Task: estimate the r2SCAN result for Co6Sn5B2 (P-62m).
Answer: N(E$_{F}$) including spin-orbit coupling 0.31 per eV per atom

Q: What does r2SCAN+rVV10 give for RaSr$_{5}$Se$_{6}$ (C2/m, #12)?
A: The atomic volume is 31.9 Å^3/atom.

Q: What does r2SCAN give for Ca$_{3}$Pt$_{3}$CuAs$_{4}$ (Pmmm, #47)?
A: The mean Bader basin volume V$_{Bader}$ of Ca is 13.3 Å3, the mean Bader basin volume V$_{Bader}$ of Pt is 25.3 Å3, the mean Bader basin volume V$_{Bader}$ of Cu is 13.4 Å3 and the mean Bader basin volume V$_{Bader}$ of As is 21.7 Å3.

Task: estimate the r2SCAN result for Ca$_{2}$Pd$_{2}$Pt$_{6}$P (Amm2, #38).
Answer: imaginary part of the interband dielectric function at 3 eV 12 and imaginary part of the interband dielectric function at 5 eV 5.3

Task: estimate the r2SCAN result for Co$_{3}$Pt (Imm2, #44).
Answer: modulus of elasticity in shear 101 GPa, E-modulus 264 GPa, Poisson ratio 0.31, D$_{calc}$ 12.8 g/cm^3, hydrostatic bulk modulus 229 GPa and universal anisotropy index A^U 0.18

Task: estimate the r2SCAN+rVV10 result for Sc5GeTe5 (C2/m).
Answer: elastic stiffness constant C$_{11}$ 118 GPa, elastic stiffness constant C$_{12}$ 21.2 GPa, elastic stiffness constant C$_{13}$ 34.9 GPa, elastic stiffness constant C$_{22}$ 152 GPa, elastic stiffness constant C$_{23}$ 21.5 GPa and elastic stiffness constant C$_{33}$ 118 GPa

Task: estimate the r2SCAN result for RbC$_{2}$N$_{3}$ (P2$_{1}$/c, #14).
Answer: electron effective mass along the a axis 4.5 mₑ

Q: What does r2SCAN+U give for Ba$_{2}$VSi$_{2}$O$_{8}$ (P4bm, #100)?
A: The largest sphere-integrated spin magnetic moment is 0.72 μ_B, the average spin splitting in the highest 1 eV of occupied states is 0.000 eV and the avg. spin splitting (CBM to CBM + 1 eV) is 0.001 eV.

Q: What does r2SCAN give for Zr$_{4}$CoCuAs$_{2}$ (Pm, #6) (remark: metallic, and in good metals electrons carry most of the heat)?
A: The B/G ratio is 1.72, the longitudinal speed of sound is 5.81 km s⁻¹, the shear-wave speed c$_{s}$ is 3.32 km s⁻¹, the average sound speed v$_{avg}$ is 3.69 km s⁻¹, the θ$_{D}$ is 420 K and the theoretical minimum κ$_{L}$ is 1.0 W m⁻¹ K⁻¹.

Q: What does r2SCAN+rVV10 give for NaCu$_{2}$ZrCl$_{8}$ (P-1, #2)?
A: The 300 K effective density of valence-band states N$_{V}$ is 2.3e+20 cm⁻³, the E(VB) − E(VB−1) in the spin channel of the valence-band maximum is 0.16 eV and the magnitude of the VBM offset between spin channels is 0.46 eV.

Q: What does r2SCAN give for ScZr$_{2}$AlC (P4/mmm, #123)?
A: The mean Bader basin volume V$_{Bader}$ of Sc is 11.4 Å3, the mean Bader basin volume V$_{Bader}$ of Zr is 16.8 Å3, the mean Bader basin volume V$_{Bader}$ of Al is 30.9 Å3 and the mean Bader basin volume V$_{Bader}$ of C is 15.6 Å3.

Q: What does r2SCAN give for FeGaGe (Fddd, #70) (remark: metallic, and in good metals electrons carry most of the heat)?
A: The B/G ratio is 1.47, the longitudinal speed of sound is 4.61 km s⁻¹, the shear-wave speed c$_{s}$ is 2.75 km s⁻¹, the average sound speed v$_{avg}$ is 3.05 km s⁻¹, the θ$_{D}$ is 371 K and the theoretical minimum κ$_{L}$ is 0.94 W m⁻¹ K⁻¹.